Cd3Zn2S3Te2 (Cm), (010) surface, 4.2 Å film | AM05 | ionization potential (IP) 5.71 eV
RbMgAgTe2, (100) film, about 9 Å thick, with S for the outermost Te | HSE06 | ionization potential (IP) 4.39 eV
NiTaO4(110) (No. 109), 11.6 Å film | r2SCAN+rVV10 | ionization potential (IP) 7.68 eV
silver orthosilicate(001) (No. 86), 9.3 Å film | HSE06 | ionization potential (IP) 6.85 eV